compound	symmetry	system	theory	result
WMoSe4	No. 187	p-type transport	HSE06 with spin–orbit coupling	thermoelectric power (TEP) at 900 K with doping of 1e+18 per cubic centimetre 624 μV K⁻¹; thermoelectric power (TEP) at 900 K with doping of 1e+19 per cubic centimetre 432 μV K⁻¹; thermoelectric power (TEP) at 900 K with doping of 1e+20 per cubic centimetre 239 μV K⁻¹; thermoelectric power (TEP) at 900 K with doping of 1e+21 per cubic centimetre 90 μV K⁻¹
CuAl2Cr3Se8	R3m	at 300 K	r²SCAN	a-axis lattice thermal conductivity of a single 100 nm grain 4.0 W m⁻¹ K⁻¹; κ_L ∥ b (within one 100 nm grain) 4.0 W m⁻¹ K⁻¹; single-grain lattice thermal conductivity κ_l (c axis, 100 nm grain) 3.9 W m⁻¹ K⁻¹
BiInO3	Pna21	-	r²SCAN	elastic modulus c11 200 GPa; elastic modulus c12 98.1 GPa; elastic modulus c13 91.0 GPa; elastic modulus c22 187 GPa; elastic modulus c23 65.9 GPa; elastic modulus c33 112 GPa
Rb2SnO2	No. 19	p-type transport	HSE06 with spin–orbit coupling	thermoelectric power (TEP) at 600 K with doping of 1e+18 per cubic centimetre 647 μV K⁻¹; thermoelectric power (TEP) at 600 K with doping of 1e+19 per cubic centimetre 449 μV K⁻¹; thermoelectric power (TEP) at 600 K with doping of 1e+20 per cubic centimetre 256 μV K⁻¹; thermoelectric power (TEP) at 600 K with doping of 1e+21 per cubic centimetre 92 μV K⁻¹
indium(I) tetrafluoroborate (InBF4)	No. 62	-	r²SCAN	RMS atomic displacement (F, a axis, 298 K) 0.279 Å; rms displacement of F along the b axis at 298 K 0.262 Å; u_rms,∥c(F, 298 K) 0.273 Å
AgZn2GaTe4	I-42m	at 300 K	r2SCAN+rVV10	cubic anharmonicity of the forces at classical thermal amplitudes as a percentage of the harmonic term 22; percentage share of four-phonon interactions in the scattering of heat-conducting phonons 21; coherence contribution to lattice thermal conductivity in percent 2
BiAu3O6	No. 12	-	r²SCAN	minimum Au–O interatomic distance 1.98 Å; minimum Bi–O interatomic distance 2.38 Å
double perovskite Ba2MgMoO6	-	-	r²SCAN	mean on-site interatomic force constant (IFC) for Ba 117 N/m; mean on-site interatomic force constant (IFC) for Mg 137 N/m; mean on-site interatomic force constant (IFC) for Mo 562 N/m; mean on-site interatomic force constant (IFC) for O 182 N/m